At the r²SCAN level, NiAu5Ga4 (C2/m) shows a resistivity–mean free path product along the worst axis of 17.8 ×10⁻¹⁶ Ω m².
According to r²SCAN, SrPdPtGe2 (I-4m2) has a resistivity–mean free path product along the worst axis of 15.1 ×10⁻¹⁶ Ω m².
According to r²SCAN, Sr2Rh2Cd (Immm) has a resistivity–mean free path product along the worst axis of 29.6 ×10⁻¹⁶ Ω m².
At the r2SCAN+rVV10 level, La4SeS3 (Cmmm) shows a resistivity–mean free path product along the worst axis of 20.9 ×10⁻¹⁶ Ω m².
According to r²SCAN, SrCu4In2 (I4/mcm) has a resistivity–mean free path product along the worst axis of 17.5 ×10⁻¹⁶ Ω m².
At the r²SCAN level, Co4Ni8Rh (C2/m) shows a resistivity–mean free path product along the worst axis of 11.8 ×10⁻¹⁶ Ω m² and a transport spin polarisation of 69 %.
According to r²SCAN, RhPt8 (I4/mmm) has a resistivity–mean free path product along the worst axis of 5.80 ×10⁻¹⁶ Ω m² and a transport spin polarisation of 11 %.
According to r²SCAN, Ti5WC6 (C2/m) has a resistivity–mean free path product along the worst axis of 13.8 ×10⁻¹⁶ Ω m².
According to r²SCAN, CaMgCuGe2 (I-4m2) has a resistivity–mean free path product along the worst axis of 25.4 ×10⁻¹⁶ Ω m².
At the r²SCAN level, PtCuZn (P3m1) shows a resistivity–mean free path product along the worst axis of 14.5 ×10⁻¹⁶ Ω m².
At the r²SCAN level, NbCo2Zn (P4/mmm) shows a resistivity–mean free path product along the worst axis of 17.2 ×10⁻¹⁶ Ω m².
According to r2SCAN+rVV10, Cs4IrH6 (R-3c) has a resistivity–mean free path product along the worst axis of 58.5 ×10⁻¹⁶ Ω m².
At the r²SCAN level, Mg2CoB6 (Pbam) shows a resistivity–mean free path product along the worst axis of 61.3 ×10⁻¹⁶ Ω m².
At the r²SCAN level, CaCo2Ga9 (P6/mmm) shows a resistivity–mean free path product along the worst axis of 34.3 ×10⁻¹⁶ Ω m².
At the r²SCAN level, Ce2YN3 (Immm) shows a resistivity–mean free path product along the worst axis of 22.0 ×10⁻¹⁶ Ω m² and a transport spin polarisation of -46 %.
According to r2SCAN+rVV10, BaAg3S3 (P63/m) has a resistivity–mean free path product along the worst axis of 121 ×10⁻¹⁶ Ω m².
According to r²SCAN, Ba5Ag2Bi (I4/mcm) has a resistivity–mean free path product along the worst axis of 106 ×10⁻¹⁶ Ω m² and a transport spin polarisation of -7 %.
At the r²SCAN level, Pd4Pt5Ag2 (C2/m) shows a resistivity–mean free path product along the worst axis of 18.2 ×10⁻¹⁶ Ω m².
At the r²SCAN level, Pd3AgSb8 (R-3) shows a resistivity–mean free path product along the worst axis of 26.9 ×10⁻¹⁶ Ω m².
According to r²SCAN, CoNi5Cu2 (I4/mmm) has a resistivity–mean free path product along the worst axis of 12.3 ×10⁻¹⁶ Ω m².
According to r²SCAN, Cr2FeIr9 (P4/mmm) has a resistivity–mean free path product along the worst axis of 12.9 ×10⁻¹⁶ Ω m² and a transport spin polarisation of 7 %.
According to r2SCAN+U, Bi2CoSbO8 (Cmmm) has a resistivity–mean free path product along the worst axis of 112 ×10⁻¹⁶ Ω m².
At the r²SCAN level, Mg2Ni3Sn (P63/mmc) shows a resistivity–mean free path product along the worst axis of 22.1 ×10⁻¹⁶ Ω m².
According to r²SCAN, Y3Co7Ni2 (R-3m) has a resistivity–mean free path product along the worst axis of 15.7 ×10⁻¹⁶ Ω m² and a transport spin polarisation of 44 %.
At the r2SCAN+rVV10 level, Sr3Ir (Cmcm) shows a resistivity–mean free path product along the worst axis of 43.7 ×10⁻¹⁶ Ω m².
At the r²SCAN level, LaRh2IrGa4 (R-3m) shows a resistivity–mean free path product along the worst axis of 70.3 ×10⁻¹⁶ Ω m².
According to r²SCAN, C14 Laves phase KNa2 has a resistivity–mean free path product along the worst axis of 25.1 ×10⁻¹⁶ Ω m².
According to r²SCAN, YZrFe8B2 (P6/mmm) has a resistivity–mean free path product along the worst axis of 16.8 ×10⁻¹⁶ Ω m² and a transport spin polarisation of 37 %.
At the r²SCAN level, Th3Ir2Ge4 (C2/m) shows a resistivity–mean free path product along the worst axis of 44.0 ×10⁻¹⁶ Ω m².
According to r²SCAN, BaSrCa2 (Cmcm) has a resistivity–mean free path product along the worst axis of 154 ×10⁻¹⁶ Ω m².
At the r²SCAN level, CaMg5Zn2 (Immm) shows a resistivity–mean free path product along the worst axis of 16.1 ×10⁻¹⁶ Ω m².
At the r²SCAN level, CoPd9Pt2 (P4/mmm) shows a resistivity–mean free path product along the worst axis of 11.9 ×10⁻¹⁶ Ω m² and a transport spin polarisation of 31 %.